gas-phase reaction Ir(acac)(cod) + H2 → IrH(cod) + Hacac, acac: acetylacetonato, cod: 1,5-cyclooctadiene by transition-state theory on CCSD(T)//ωB97M-V (remark: not checked against measurements; the saddle lies below the separated products; oxidative addition wasn't searched) → base-10 logarithm of the per-molecule reaction rate in s⁻¹ at 200 °C and p(co-reactant) = 100 Pa -10.2, base-10 logarithm of the per-molecule reaction rate in s⁻¹ at 300 °C and p(co-reactant) = 100 Pa -6.5, base-10 logarithm of the per-molecule reaction rate in s⁻¹ at 400 °C and p(co-reactant) = 100 Pa -4.7
(101)-oriented α-cristobalite SiO2 with a single-silanol surface concentration of 4.9 × 10¹⁴ cm⁻², O atom (in C3H8ClOSi; bonded to H and Si; accepting an H bond from O, donating an H bond to O) of the adsorbed product of the step O-Si(nPr)Cl2* + H2O → O-Si(nPr)Cl(OH)* + HCl (earlier: Si(nPr)Cl3 binds at O-H and loses Cl as HCl), 0.61 nm⁻² coverage by HSE06 ΔSCF on r²SCAN+rVV10 geometries (remark: not checked against measurements; the product may have lower forms) → O 1s binding energy shift relative to O bonded to 2 H in gas-phase H2O -1.65 eV
Si-C bond breaking by OH⁻ in the water-solvated Si(OH)2F-CH3 cluster model of a low-permittivity organosilicate, 3 added explicit waters, c(etchant) = 1 mol/L, along the associative path by ωB97M-V/C-PCM//B3LYP-D4 (remark: this method missed its lab check) → G(reactant complex) − G(separated reactants) at 25 °C -18.8 kJ/mol, activation free energy ΔG‡ from the isolated reactants to TS1 at 25 °C (H transfer with formation of the Si-O bond) 29.4 kJ/mol, G_rel of the intermediate (adduct, 25 °C, separated reactants as reference) -4.2 kJ/mol, Gibbs energy at 25 °C of the second activated complex (Si–C bond scission and 2 hydrogen transfers) taking the separated reactants as zero 113.8 kJ/mol, relative free energy of the product complex (PC) at 25 °C, with the sum of the isolated reactants set to zero -108.1 kJ/mol
SiO2-on-silicon system with (110) substrate orientation, O atom (bonded to 2 Si at 1.62 to 1.64 Å with an angle of 127°; 2.3 Å from the defect's centre; 2.3 Å into the amorphous SiO2 from the interface) at an O vacancy (charge 0; 0.6 Å into the amorphous SiO2 from the interface) in a stack by PBEsol ΔSCF on HSE06 geometries (remark: atoms' shifts narrowly missed their lab check; one small model of the interface) → O 1s BE shift vs. the same atom without the defect -0.20 eV, O 1s ΔBE, initial-state part (with defect minus without, same atom) 0.16 eV, O 1s chemical shift due to final-state effects, relative to the same atom in the defect-free system -0.36 eV
beta-Si3N4 (space group P63/m), interstitial Fe, charge -2, spin 1, about Cs symmetry, nucleus: Si with 4 N at 1.71 to 1.79 Å and 1 Fe at 2.35 Å, 2.35 Å from the atom with the most spin by PBEsol on HSE06 geometries → integrated spin magnetization in the atom's Voronoi volume -0.013 electrons
amorphous MoO3 with 4.1 OH/nm² (model of the native oxide on Mo), methoxo(methyl)bis(methylcyclopentadienyl)hafnium adsorbed, 1.46 nm² surface unit cell, gas-phase pressure of 10 Pa by transition-state theory on HSE06-D3(BJ)//r²SCAN+rVV10 (remark: not checked against measurements; a lower, reacted state exists; an electron probably moves on adsorption; one patch of a glass that a learned potential made) → log₁₀ of the equilibrium fractional surface coverage of the undissociated molecule at 250 °C, reactions excluded -7.2
gaseous SiCl(OH)3⁺, doublet, cation of: chlorotrihydroxysilane by ωB97X-D3(BJ) → minimum Hirshfeld spin population on an OH ligand 0.00, max. Hirshfeld spin on one OH ligand 0.38
In-Ga-Zn oxide (amorphous, 1:3:2 metal atomic ratio), Zn atom (bonded to 4 O; 3.19 Å from the defect) at interstitial H (charge -1; as a hydroxyl; nearest metals Zn at 2.2 Å, Ga at 2.5 Å, Ga at 2.7 Å, In at 2.8 Å and Ga at 3.0 Å) by r2SCAN (remark: such values missed their lab check; a learned potential made the glass; it may ionize in a larger cell; metals trap two of the electrons, and in HSE06 such forms are almost never as stable as charge +1; includes a lasting rearrangement of the glass) → ⁶⁷Zn NQCC (C_Q) 26.8 MHz, quadrupolar asymmetry 0.76
pre-reactive complex for NH3 + cyclo-(OSiH2OSiH2) → NH2SiH2OSiH2OH (gas phase), singlet; second reactant: a molecular model of a siloxane ring of two Si; surface modeled: silica by ωB97M-V//ωB97X-D3(BJ) (remark: not checked against measurements) → ΔH(298 K) relative to separated reactants -40.2 kJ/mol
surface reaction SiClI* → SiCl* + I* on the Ni-terminated δ-Ni2Si(100) surface (axes b < a < c) by RPBE//rev-vdW-DF2 (remark: an adsorbate has partly split; the saddle has no imaginary mode on a rigid slab) → forward barrier E_a,fwd, referenced to the adsorbed reactant 0.34 eV
the gas-phase dissociative electron attachment e⁻ + Rh(thd)(CO) → Rh(thd)⁻ + CO, thd: 2,2,6,6-tetramethyl-3,5-heptanedionato by ωB97M-V//ωB97X-D3(BJ) (remark: not checked against measurements; far from the other functionals; a ground state's spin is unsure; spin-contaminated) → thermodynamic threshold energy at 0 K 1.40 eV
N on O's site in amorphous In-Ga-Zn oxide (In:Ga:Zn = 5:1:3), at an O site originally bonded to In at 2.07 Å, Zn at 2.15 Å, In at 2.23 Å, In at 2.34 Å by HSE06 (remark: a learned potential made the glass; not checked against measurements, and a related check on crystals missed; a single hole may be bound too weakly; one site in one model; may include the glass's own relaxation) → effective correlation energy U_eff 0.57 eV
Si–C acid hydrolysis by H3O⁺(aq) in SiC or SiCO modeled as a Si(OH)3-CH2SiH3 cluster, 1 M etchant, +2 explicit H2O, dissociative route by r²SCAN-D4/SMD//B3LYP-D4 (remark: this method missed its lab check; probably too high, as the hydronium must stay beside the bond) → Gibbs free energy barrier at 25 °C (largest rise from the reactants or any preceding minimum) 135.8 kJ/mol, log10 of the per-bond transition state theory rate in s⁻¹ at 25 °C in 1 M etchant -11.0
ZnEt2 adsorbed on 4H-SiC(0001), with one OH on each top Si atom, molecular adsorption, coverage 0.56 nm⁻² by HSE06-D3//r²SCAN+rVV10 (remark: not checked against measurements; an idealized termination) → energy of adsorption, negative when adsorption is favorable -0.51 eV
CH2NH2* → CH2* + NH2* on Al/Ir-terminated IrAl(110) by rev-vdW-DF2 (remark: not checked against measurements) → ΔE of reaction with adsorbates at infinite separation 0.11 eV
wz-GaN:Zn,Nb with 16.7% Zn and 8.33% Nb as percentages of all cation sites, fully relaxed Ga36Zn8Nb4N48 supercell, one special quasi-random structure by PBEsol (remark: the same calculation in r2SCAN+rVV10 missed its lab check) → ε_xx^∞ (x ⊥ c) 6.54, ε_zz^∞ (z ∥ c) 6.80
gaseous ClCN, name: cyanogen chloride by binary-encounter-Bethe (BEB) theory on Hartree-Fock orbitals with an ωB97M-V threshold (remark: not checked against measurements) → total ionisation cross section σ_ion for 200 eV electrons 4.61 Å², total ionisation cross section σ_ion for 500 eV electrons 2.75 Å², total ionisation cross section σ_ion for 1000 eV electrons 1.67 Å²
otherwise H-saturated Si(001)(2×1) containing SB steps without rebonding, reaction CH3* + H* → CH4(g) (recombinative desorption) at two neighbouring atoms of a step's edge (Ge-CH3 and Ge-H), periodic surface cell, 4.73 nm² by RPBE//r²SCAN+rVV10 (remark: r2SCAN+rVV10 missed its lab check on barriers; a spin crossing wasn't calculated; a state with two lone dangling bonds may have a lower, spin-polarized form; its electronic state is in doubt) → backward barrier from the adsorbed products 1.55 eV
RhAl (space group Pm-3m, no. 221), free-standing [110] NW (diameter 0.98 nm), periodic Al12Rh12 cell of 24 atoms, current parallel to the wire at 300 K, weighted by atomic-sphere projections by r2SCAN → fraction of the ballistic conductance carried by undercoordinated atoms 91.0 %
In-Ga-Zn oxide (amorphous, 3:1:1 metal atomic ratio), O atom (neighbours In at 2.03 Å (which has 4 O), In at 2.11 Å (6 O), In at 2.11 Å (6 O)), quenched sample no. 3, free of defects, convolved with a 1 eV broadening function, energies calibrated on the observed peak of ZnO by LAK with a full core hole on r²SCAN geometries (remark: not checked against measurements; a learned potential made the glass) → O K-edge absorption intensity at the top of peak 1 of 4 (as a cross section) 0.92 Mb, O K-edge absorption cross section at the 2nd of 4 peaks 0.60 Mb, O K-edge XANES peak cross-section (peak 3 of 4) 0.87 Mb, photoabsorption cross-section σ at O K-edge peak 4 of 4 0.36 Mb
bulk HfF4 (space group C2/c), etch reaction HfF4(s) + Hacac(g) → HfF3(acac)(g) + HF(g) by r²SCAN+rVV10 → energy change of the overall reaction per etched atom 2.43 eV
low-density non-crystalline InGaZnO4 (mass density 4.75 g/cm³), O atom (neighbours Ga at 1.85 Å (which has 3 O), In at 2.05 Å (5 O), In at 2.14 Å (5 O); 5.68 Å from the defect) at an O vacancy holding one H (charge 0; as H on metal; the missing O was bonded to 1 Ga and 3 Zn; nearest metals Ga at 1.6 Å, Zn at 1.8 Å, Zn at 2.2 Å, Zn at 3.7 Å and Zn at 3.8 Å) by r2SCAN (remark: a learned potential made the glass; this form is never the stable one in HSE06) → local s spin magnetization inside the PAW sphere 0.007 electrons, p component of the local spin magnetization in the PAW sphere 0.043 electrons
amorphous InZnO_x (In/Zn = 1/1), O atom (bonded to 2 In and 2 Zn at 2.02 to 2.34 Å), sample 3, generated by quenching, no defect introduced by LAK on r²SCAN geometries (remark: such values missed their lab check; a learned potential made the glass) → electric quadrupole coupling constant C_Q of the O-17 nucleus -2.53 MHz
bare TiN(100), reaction [C4H3S]* + Ru(tmm)(CO)3 → [C4H3S]Ru(tmm)(CO)2* + CO (Ru(tmm)(CO)3 = tricarbonyl(trimethylenemethane)ruthenium) at a full inhibitor layer of thiophene (bound by thiophene → C4H3S* + ½ H2; 3.9 per nm²), less one molecule per cell,, 1.78 nm² cell, gas at 10 Pa by transition-state theory on rev-vdW-DF2//r²SCAN+rVV10 (remark: not checked against measurements; an unconfirmed saddle; other bonds change too; with estimated vibrations) → log10(k_−1/s⁻¹) for the reverse step at 250 °C 5.5
reaction Ru(EtCp)(dmpd)(g) + 19 O2(g) → Ru(s) + 14 CO2(g) + 10 H2O(g), dmpd: 2,4-dimethylpentadienyl by RPBE//rev-vdW-DF2 (remark: this method missed its lab check, putting depositions too far uphill) → ΔE_el for the reaction -77.59 eV, Gibbs reaction energy at 200 °C, all gases at 1 bar each -79.56 eV, Gibbs reaction energy at 300 °C, all gases at 1 bar each -80.06 eV, Gibbs reaction energy at 400 °C, all gases at 1 bar each -80.57 eV
the gas-phase dissociation CClBrI⁺ → CClI + Br⁺ by ωB97M-V//ωB97X-D3(BJ) (remark: not checked against measurements) → dissociation energy at 0 K 6.28 eV
gas-phase reaction SiH2Cl2 + CH3CH(CH3)OH → SiH2ClOCH(CH3)2 + HCl by ωB97X-D3(BJ) → Si-O bond length in the first product (bond formed by the reaction) 1.63 Å, Mayer bond order (MBO) of the newly formed Si–O bond in the first product 1.21, Hirshfeld stockholder charge on the first product's silicon atom 0.40 e, H-Cl distance (new bond, second product) 1.28 Å, H–Cl Mayer bond order in the second product (new bond) 0.99
NiAl (space group Pm-3m, no. 221), step running parallel to [011] on Al-terminated (100) terraces, most stable PBEsol step-edge termination at mid-range chemical potentials (least coordinated atom: Al, CN 6), stoichiometric, without reconstruction, 1 layer high, derived from the (2 -1 1) vicinal face with 4.0 Å terraces by PBEsol → step relaxation energy per period (unrelaxed minus relaxed) 158 meV, excess broken bonds over the flat terrace per repeat unit of the step edge (bond length ≤ 2.98 Å) 6, period along the step edge 4.05 Å, height of the surface step 2.86 Å
gas-phase CoCl⁺ production via e⁻ + CoCl(NH2) → CoCl⁺ + NH2 + 2e⁻ by B2GP-PLYP-D3(BJ)//ωB97X-D3(BJ) (remark: not checked against measurements; an electronic state is unsure) → thermodynamic threshold energy at 0 K 12.01 eV
gas-phase reaction SnMe3(NEt2) → SnHMe3 + EtN=CHMe by transition-state theory on CCSD(T)//PBE0-D3(BJ) (remark: not checked against measurements) → common logarithm of the unimolecular rate coefficient in the high-pressure limit (s⁻¹), 200 °C -14.5, common logarithm of the unimolecular rate coefficient in the high-pressure limit (s⁻¹), 300 °C -9.6, common logarithm of the unimolecular rate coefficient in the high-pressure limit (s⁻¹), 400 °C -6.2
gas-phase reaction Sc(OtBu)3 + H2O → Sc(OH)(OtBu)2 + tBuOH by transition-state theory on PBE0-D3(BJ) (remark: not checked against measurements; the saddle lies below the separated products; the reactants first form a complex; the barrier from the reactants' complex may be much higher) → base-10 logarithm of the per-molecule reaction rate in s⁻¹ at 200 °C and p(co-reactant) = 100 Pa 6.7, base-10 logarithm of the per-molecule reaction rate in s⁻¹ at 400 °C and p(co-reactant) = 100 Pa 6.5
In-Ga-Zn oxide (amorphous, 10:1:1 metal atomic ratio), O atom (bonded to 3 In; 2.87 Å from the defect) at an O vacancy (charge 0; the missing O was bonded to 4 In; nearest metals In at 2.0 Å, In at 2.0 Å, In at 2.5 Å, In at 3.0 Å and Zn at 3.4 Å) by HSE06 on r²SCAN geometries (remark: such values missed their lab check; a learned potential made the glass; it may ionize in a larger cell) → electric quadrupole coupling constant C_Q of the O-17 nucleus 4.96 MHz